Calculated properties

Task: estimate the HSE06 result for N on O's site next to N on O's site in α-Al2O3 [R-3c] (charge +2, spin 1, about C1 symmetry, nucleus: Al with 5 O at 1.85 to 1.97 Å and 1 N at 2.01 Å, 2.79 Å from the atom with the most spin) (remark: the isotropic part lacks core polarization).
Answer: ²⁷Al principal hyperfine constant A_ii (smallest in magnitude) 23.4 MHz, intermediate-magnitude principal value of the ²⁷Al hyperfine tensor 23.7 MHz and principal ²⁷Al hyperfine coupling of largest magnitude 36.1 MHz

Q: What does HSE06 give for the hydrogen-vacancy pair (H_i–V_Al) in aluminium nitride (charge +1, spin 3/2, about Cs symmetry, nucleus: Al with 4 N at 1.87 to 1.90 Å, 1.9 Å from the atom with the most spin, mean of 2 alike) (remark: a state with opposed spins is lower; the ground state is unsure; the isotropic part lacks core polarization)?
A: The ²⁷Al principal hyperfine constant A_ii (smallest in magnitude) is -7.70 MHz, the intermediate-magnitude principal value of the ²⁷Al hyperfine tensor is -8.91 MHz and the principal ²⁷Al hyperfine coupling of largest magnitude is -9.15 MHz.